Compound	Symmetry	Case	Method	Result
orthorhombic TlAgTe	Pnma, orthorhombic	silver-site vacancy (V_Ag), growth conditions giving the lowest defect formation energy	r2SCAN+rVV10 with HSE06 band edges	formation energy with Fermi level in mid gap -0.11 eV
orthorhombic CoSe2	-	(1 1 0) surface plane, a half layer of Se termination above Se	r²SCAN	work function 5.7 eV